Calculated properties

Task: estimate the rev-vdW-DF2 result for the reaction Ru(tmm)(CO)3* → Ru(tmm)(CO)2* + CO* on Al-terminated RuAl(100) precovered with 3.1 CH3CH(CH2)CH3 per nm² (1.61 nm² cell, tmm: trimethylenemethane) (remark: this method missed its lab check on clean surfaces' barriers; any barrier to entering the layer is left out).
Answer: energy of the transition state relative to the gas-phase reactant -0.59 eV

Q: What does r²SCAN molecular dynamics give for the recoil ejection of HfCl from the surface of rearranged form of bare monoclinic HfO2(001), then modified (added HCl: 2.8 per nm²) (simulated at 0 K in a 1.06 nm² cell, one trajectory: HfCl (5 Hf-O bonds to the surface, Hf 2.05 Å below the highest atom) kicked as a whole along the outward normal with 17.85 eV, the departing fragment being the kicked atoms plus any ligands held on them, less any that have broken away)?
A: The force pulling the departing fragment back (at 13.3 fs) is 4.28 eV/Å, the force pulling the departing fragment back (at 26.8 fs) is 3.92 eV/Å, the force pulling the departing fragment back (at 41.8 fs) is 4.25 eV/Å, the force pulling the departing fragment back (at 56.8 fs) is 4.76 eV/Å, the force pulling the departing fragment back (at 74.8 fs) is 5.29 eV/Å and the force pulling the departing fragment back (at 95.8 fs) is 4.59 eV/Å.

Task: estimate the harmonic transition-state theory on rev-vdW-DF2 result for the loss of one O atom from adsorbed RuO(C6H6) to the Ru(0001) surface, leaving Ru(C6H6)* and O* (remark: this method missed its lab check on barriers; an adsorbate's ring lies on the surface, and has nearly left its metal).
Answer: log10 of the forward rate constant in s⁻¹ (200 °C) 9.7, log10 of the forward rate constant in s⁻¹ (300 °C) 10.4 and log10 of the forward rate constant in s⁻¹ (400 °C) 10.9

Task: estimate the RPBE//r²SCAN+rVV10 result for the reaction N(g) → N(surface) on N-covered (11.5 per nm²) rearranged C54-TiSi2(001), starting from the bare surface (simulation cell with a 1.57 nm² cross-section parallel to the surface) (remark: not checked against measurements; a rebuilt layer, which a real surface needn't reach).
Answer: mean reaction energy (from zero up to this coverage) -6.07 eV

Q: What does harmonic transition-state theory on optB88-vdW//rev-vdW-DF2 give for the reaction Ru(dmbd)* → Ru(CH3C(CH)C(CH2)CH3)* + H* on Ru/Si-terminated CsCl-type RuSi(110) precovered with 14.4 Si per nm² (0.97 nm² cell, dmbd: 2,3-dimethylbutadiene) (remark: the same calculation in rev-vdW-DF2 missed its lab check on clean surfaces' barriers; the barrier may be too high, as the path starts above the reactants' lowest state; the surface itself rearranges; the layer rearranges into a higher form than its reference, and a lower one may exist; the barrier may be too low, as DFT didn't follow the whole path)?
A: The log10 of the forward rate constant in s⁻¹ (200 °C) is -8.0, the log10 of the forward rate constant in s⁻¹ (300 °C) is -4.4 and the log10 of the forward rate constant in s⁻¹ (400 °C) is -1.9.

Task: estimate the PBE0-D3(BJ)/SMD//B3LYP-D4 result for aqueous OH⁻ attack on the Si-H bond of Si(SiH3)2F-H, a cluster model of silicon, in the presence of N(CH3)4⁺ (reactants plus 3 explicit H2O, preformed etchant complex conc. 1 M, associative mechanism, alt. to lowest path found) (remark: this method missed its lab check; rough, as a constrained structure stands in for a saddle).
Answer: Gibbs energy barrier at 25 °C (largest rise from the reactants or any minimum reached first) 45.8 kJ/mol

Q: What does rev-vdW-DF2 give for an ordered monolayer of the alkyne C14H26 (Ge-H* + R-C≡CH → Ge-CH=CHR*, R = dodecyl) on Ge(111) with a full monolayer of atomic H in atop positions (areal density 4.81 nm⁻², 2-molecule supercell) (remark: this kind of calculation missed its lab check)?
A: The monolayer thickness (from the uncoated surface's top atom to the molecules', not counting H) is 15.4 Å.

Task: estimate the transition-state theory on HSE06-D3(BJ)//r²SCAN+rVV10 with a CCSD(T) cluster correction result for the etch step (*O)3Si(OSi(CH3)3) + HF(g) + HF(g) → (*O)2SiF(OSi(CH3)3) + *OH + HF(g) (HF breaking the Si-O back bond, with a second HF as the proton's relay) on amorphous SiO2 with 2.1 OSiMe3 and 2.1 OH per nm² (at the Si that starts bonded to O at 1.60, O at 1.60, O at 1.66 and O at 1.66 Å, whose 1.66 Å bond breaks, 1.45 nm² cell) (remark: r2SCAN+rVV10 missed its lab check on barriers; one patch of a glass that a learned potential made; one site of one small amorphous model; the reference surface relaxed to a lower form).
Answer: log10 of the rate constant of crossing the barrier in s⁻¹ (from the adsorbed state, 25 °C) -7.2, log10 of the rate constant of crossing the barrier in s⁻¹ (from the adsorbed state, 250 °C) 0.6 and log10 of the rate constant of crossing the barrier in s⁻¹ (from the adsorbed state, 600 °C) 4.7